Simulation summary

Q: What does VASP (rev-vdW-DF2) give for SiO2 zeolite TON at 313 K and 5.5 bar (single-gas CF4 adsorption)?
A: The Q_st is 32.5 kJ/mol.